First-principles data

At the harmonic transition-state theory on RPBE//rev-vdW-DF2 level, the elementary step AlI3* → AlI2* + I* on Al3Sc(111) (Al/Sc termination) precovered with 3.0 cyclopentadienyl (Cp) per nm² (slab area 2.03 × 10⁻¹⁴ cm² per cell) (remark: an adsorbed state may be short-lived; may include a further rebuilding of the surface; may be too fast, as any rise to the separated fragments isn't counted) shows a log10 of the forward rate constant in s⁻¹ (200 °C) of 10.2, a log10 of the forward rate constant in s⁻¹ (300 °C) of 10.6 and a log10 of the forward rate constant in s⁻¹ (400 °C) of 10.9. At the r²SCAN level, vacancy-mediated migration of molybdenum in trinickel silicide (Ni3Si) in Pm-3m (substitutional on the Ni site, paired with V_Ni) (remark: not checked against measurements) shows a solute-vacancy binding energy (positive if they attract) of 0.32 eV.